Simulation summary

formula; space group; theory; ΔHf [eV atom⁻¹]
Ag2MgSiTe4; Pnma; r²SCAN; -0.3
LiDy2TaO6; P21/c; r2SCAN+rVV10; -3.5
Cr2GaB; P63/mmc; r²SCAN; 0.0
thulium monosulphide; P6_3/mmc, hexagonal; r²SCAN; -2.2
strontium lutetium sulfide (Sr2LuS3); P-3m1, trigonal; r²SCAN; -2.3
mercury titanate; R-3c, rhombohedral; r²SCAN; -2.1
Ti4V4Fe14NiBeSi8; F-43m; r²SCAN; -0.4
AlMg2B4O; R-3m, rhombohedral; r²SCAN; -0.8
lithium nickel titanium oxide (Li3Ni7TiO11); P1, triclinic; r²SCAN; -1.7
barium bismuth gold telluride (BaBiAu2Te2); P-3m1, trigonal; optB86b-vdW; -0.6
TaCaSbO6; P312, trigonal; HSE; -2.5
hafnium titanium oxide (Hf7TiO16); F-43m, cubic; GGA-PBEsol; -3.5
Ta3RhAlScO6F12; P-1, triclinic; r2SCAN+rVV10; -3.2
V2O3(SeO3)2; P21/c; r²SCAN; -1.7
zirconium beryllium germanide (Zr3Be2Ge2); Immm, orthorhombic; r²SCAN; -0.8
hafnium niobium sulfide (HfNb2S9); P2_1/m, monoclinic; rVV10; -0.9
TaSn3Nd3PbO14; P3_121, trigonal; r²SCAN; -2.7
aluminum bismuth arsenide (Al2BiAs); I-42d, tetragonal; HSE06+D3; -0.2
Cu2HgSiSe3S; Cm; r²SCAN; -0.4
TaSn2Pb4AsO13; Pmn2_1, orthorhombic; r²SCAN; -1.8
Nb3TiHf2O9N3; P2_1, monoclinic; HSE; -2.6
NiCu3Be4; Im-3m; r²SCAN; -0.2
Sc7B8O3; R-3m, rhombohedral; r²SCAN; -1.7
ZnTiN2; Pna21; r2SCAN+rVV10; -1.1